GGA-PBE gives monoclinic Ni$_{4}$GeSi$_{3}$ (#6) ((001)-plane biaxial strain: +2%) a longest distance from Ni to its first shell of neighbours of 2.876 Å and a strain normal to the (001) plane of -1.848 %.

r²SCAN predicts that hexagonal W$_{2}$CrN$_{3}$ (#187) (remark: not the ground state) has a magnetic moment of 0.4 μB/atom.